r2SCAN+rVV10 run on Ge8SSe6Te (Pm, no. 6), Bi substituting for Ge (Bi_{Ge}) (site 1 of 8), 1 in 16 finished: unit cell dimension a = 8.971 angstrom, b-axis lattice constant = 3.838 angstrom, length of lattice vector c = 11.19 angstrom, average distance from the dopant site to its 3 nearest neighbors = 2.923 angstrom, relative change in volume per atom = 0.649 %
HSE06 run on CsIn3 (F222, no. 22), Ga substituting for In (Ga_{In}) (6-fold site), 1 in 18 finished: substitutional energy = 0.2 eV
HISS run on Bi2Fe4O9 (Pbam, no. 55), Cl substituting for O (Cl_{O}) (site 1 of 4), 1 in 18 (remark: not the ground state) finished: theoretical widest gap in the density of states around EF = 1.895 eV, theoretical energy gap between occupied and unoccupied states = 1.307 eV, total spin magnetic moment of the cell = 39 μ_B, highest spin moment of any atom = 4.259 μ_B [experimental value: undoped Bi2Fe4O9 (mullite-type, Pbam): optical gap = 2.13 eV (powder, direct transition, calcined above 873 K, diffuse reflectance)]
LDA run on Au8Ag3Al2(010) (Cmmm, no. 65), 7.5 Å film (remark: doubtful: it includes the strain energy of another functional's geometry) finished: specific surface energy = 1.5 J/m^2
PBEsol run on NaSr3TaO6 (R-3c, no. 167), neutral Ta on the Na site (Ta_{Na}), 44-atom cell finished: total spin magnetic moment of the cell = 2 μ_B, highest spin moment of any atom = 0.608 μ_B
HSE06 run on Al2PAs(110) (I-42d, no. 122), 3.9 Å film finished: VBM depth below vacuum = 6.4 eV
HSEsol run on Hf4AlP (I422, no. 97) finished: N(E) within ~0.4 eV of EF = 0.312 states/eV per atom
r²SCAN run on Li2RaSnSe4(100) (I-42m, no. 121), 3.6 Å film finished: electron affinity (EA) = 3.7 eV